Task: estimate the r²SCAN+U result for silver copper iron oxide (Ag2CuFeO4) (P2/m).
Answer: MFP above which phonons contribute half of κL at 300 K from the Boltzmann transport equation with r²SCAN+U 49.1 nm and four-phonon scattering fraction for heat-carrying modes at 300 K from the Boltzmann transport equation with r2SCAN+U 17.6 %

Task: estimate the r²SCAN result for ordered TaGa1.5Al1.5 (P-4m2).
Answer: density 8.69 g/cc, signed distance to the hull of all other phases (positive above) -1 meV per atom, atomization energy per atom 4.72 eV/atom and DOS at the Fermi level 0.13 per eV per atom

Task: estimate the r²SCAN, of the electrons alone, at long wavelengths result for lithium bismuth sulfide (Li3BiS3) (R-3).
Answer: linear birefringence 0.058 and refractive index 2.437

Q: What does r²SCAN+U give for O3-NaO2V (temperature: 300) (remark: without scattering by spins)?
A: The largest principal value of the r2SCAN+U BTE lattice thermal conductivity tensor at 300 K is 14.22 W m⁻¹ K⁻¹, the average lattice thermal conductivity of the isotopically pure crystal at 300 K (BTE, r2SCAN+U) is 11.97 W m⁻¹ K⁻¹, the lattice thermal conductivity along the a axis at 300 K from the Boltzmann transport equation with r2SCAN+U is 14.21 W m⁻¹ K⁻¹, the b-axis lattice thermal conductivity κl at T = 300 K from Boltzmann transport theory at the r²SCAN+U level is 14.04 W m⁻¹ K⁻¹ and the r²SCAN+U Boltzmann transport lattice thermal conductivity κ_lat along [001] at 300 K is 8.43 W m⁻¹ K⁻¹.

Q: What does an optimally tuned hybrid (PBE-based, with a spin-orbit correction) give for MoO6RbSb (Ima2)?
A: The theoretical direct–fundamental bandgap difference (optimally tuned hybrid functional) is 0.03 eV.

Q: What does r²SCAN give for rubidium copper tantalum selenide (Rb2CuTaSe4) (Fddd)?
A: The net magnetization is 0.00 μB/atom.

Task: estimate the full matrix elements in PBEsol, on HSE06's bands result for ordered Sr0.25Ca0.75O (Cmmm) (carriers: electrons).
Answer: electron mobility calculated with full electron–phonon matrix elements 58 cm²/(V s)

Q: What does r²SCAN+rVV10 give for ilmenite-type CuO3V (R-3)?
A: The average volume per atom is 9.7 A^3/atom.

Task: estimate the r²SCAN with independent particles and r²SCANh's gap result for AlBCu2Se4 (I-4) (gap: own, wavelength: 589, thickness: 500).
Answer: polarization anisotropy of the absorption onset 0.15 eV, absorption coefficient at 589 nm 0.00 per μm, theoretical maximum solar cell efficiency for a film 500 nm thick 8.5 % and ε∞ (IPA) 7.15

Q: What does r²SCAN give for BCaN3Sr2 (P4/mmm)?
A: The E_f is -1.14 eV/atom.

Q: What does Boltzmann equation in the hybrid HSE06 give for yttrium gallium selenide (Y2GaSe) (Cmcm) (remark: without scattering by electrons; metallic, and in good metals electrons carry most of the heat; the lattice part leaves out scattering by electrons, so may be too high)?
A: The HSE06 Boltzmann-transport lattice thermal conductivity anisotropy (highest/lowest direction) at 300 K is 2.29, the LTC in the most thermally resistive direction at 300 K from the phonon Boltzmann equation at the HSE06 level is 6.16 W m⁻¹ K⁻¹, the direction-averaged lattice thermal conductivity κ_lat at 300 K from the HSE06 phonon BTE is 11.09 W m⁻¹ K⁻¹ and the directionally averaged HSE06 κL at 300 K with 20 nm grains is 4.46 W m⁻¹ K⁻¹.

Q: What does r²SCAN give for O6TeTm2 (P42/mnm)?
A: The bulk modulus is 180 GPa.

Q: What does r²SCAN give for TmNiSi2 (Cmcm)?
A: The frequency of the highest optical mode at q = 0 neglecting LO–TO splitting is 441 cm^-1, the min. optical phonon freq. is 93 cm^-1 and the phonon ω_rms is 250.3 cm^-1.

Q: What does r²SCAN give for MnCo3Ge2 (P-3m1) (no spin)?
A: The average volume per atom is 11.2 A^3/atom.

Task: estimate the r²SCAN+rVV10 result for MgTeO4 (P2/c).
Answer: net magnetization 0.00 μB/atom

Task: estimate the r²SCAN result for lithium dichromate (C2/c).
Answer: average volume per atom 12.9 A^3/atom

Q: What does r²SCAN give for the (112) intermetallic BaIn2Al2 surface (I4/mmm)?
A: The WF is 3.56 eV.

Task: estimate the r²SCAN+rVV10 result for ordered ZnTe0.875S0.125 (F-43m).
Answer: average volume per atom 27.0 A^3/atom

Task: estimate the phonons alone in PBEsol, at 300 K, with spin-orbit coupling result for TaMoSe2S2 (P-6m2).
Answer: electron-phonon resistivity at 300 K (SOC included) 163.74 micro-ohm cm and electron mean free path at 300 K including spin-orbit coupling 3.4 nm

Q: What does Boltzmann equation in r²SCAN+rVV10 give for GeInS3 (P-31m)?
A: The ratio of coherence conductivity κc to total lattice thermal conductivity κL at 300 K (BTE with the r2SCAN functional) is 3.06 %, the max-to-min anisotropy ratio of the phonon thermal conductivity at 300 K from r²SCAN BTE calculations is 3.75, the 300 K lattice thermal conductivity (LTC) in the lowest-κ direction from r2SCAN Boltzmann transport calculations is 1.91 W m⁻¹ K⁻¹, the mean relative phonon linewidth at 300 K (BTE, r2SCAN) is 2.05 % and the r²SCAN+rVV10 κl,avg at T = 300 K is 5.4 W m⁻¹ K⁻¹.

Q: What does r²SCAN give for intermetallic Nb7Mo5 (P4/mmm)?
A: The mean imaginary relative permittivity ε″ due to interband transitions in the 800–2500 nm range is 33.8, the spectrally averaged (700–1350 nm) volume-normalised absorption of a small nanosphere in water is 4.1 μm² per μm³ and the spectrally averaged (400–700 nm) volume-normalised absorption of a small nanosphere in water is 10.8 μm² per μm³.

Task: estimate the r²SCAN result for the (221) surface of hafnium zirconium nitride (Hf6Zr3N) (Cmc21).
Answer: E_surf 2.08 J m⁻²

Q: What does Boltzmann equation in r²SCAN give for Cd3Mg2S4Te (Cmc21) (temperature: 300, grain: 20)?
A: The average lattice thermal conductivity at 300 K from the Boltzmann transport equation with r2SCAN is 3.23 W m⁻¹ K⁻¹, the 300 K lattice thermal conductivity (LTC) in the lowest-κ direction from r2SCAN Boltzmann transport calculations is 2.53 W m⁻¹ K⁻¹, the max-to-min anisotropy ratio of the phonon thermal conductivity at 300 K from r²SCAN BTE calculations is 1.63, the mean relative phonon linewidth at 300 K (BTE, r2SCAN) is 1.57 %, the ratio of coherence conductivity κc to total lattice thermal conductivity κL at 300 K (BTE with the r2SCAN functional) is 4.32 % and the isotropically averaged lattice contribution to the thermal conductivity for a crystallite size of 20 nm at 300 K (DFT, r2SCAN) is 0.923 W m⁻¹ K⁻¹.

Task: estimate the r²SCAN result for AsCaGeNi2 (I4mm).
Answer: r2SCAN resistivity of a square wire of width 8 nm at 300 K, including any spin-orbit correction 32.8 micro-ohm cm, Drude transport lifetime τtr at T = 300 K 7.85 fs, Ziman resistivity ρe-ph at T = 77 K (r²SCAN plus SOC correction, if any) 5.40 micro-ohm cm, plasma energy ħω_p (r2SCAN) 4.59 eV, temperature coefficient of the phonon-limited resistivity at 300 K (r2SCAN, with any spin-orbit correction) 0.354 % per K and resistivity along the most resistive direction divided by that along the least resistive (r²SCAN, any spin-orbit correction included) 1.52